Q: What does Stillinger-Weber (force field) give for ordered Zn₀.₂₅Hg₀.₇₅S [Cm]?
A: The lowest optical phonon at the zone centre (negative if imaginary) is 54.56 cm⁻¹.

Task: estimate the rSCAN result for wurtzite AlN.
Answer: lowest optical phonon at the zone centre (negative if imaginary) 250.9 cm⁻¹

Q: What does GFN1-xTB (tight binding) give for ordered Sn₀.₂Si₀.₃Ge₀.₅ [I-4m2]?
A: The lowest optical phonon at the zone centre (negative if imaginary) is 23.87 cm⁻¹.

Q: What does PET-MAD-S 1.6 (machine-learned potential) give for W₂MoN₃ [R3]?
A: The lowest optical phonon at the zone centre (negative if imaginary) is 80.21 cm⁻¹.